Q: What does r2SCAN+rVV10 give for YAsO3 (R-3)?
A: The m_e* is 1.20 m₀.

Q: What does r2SCAN+rVV10 shifted to the HSE06 gap give for ZrSeS (P6₃mc)?
A: The refractive index perpendicular to the c axis at 589 nm is 4.56 and the refractive index for 589 nm light polarised parallel to the c-axis is 3.04.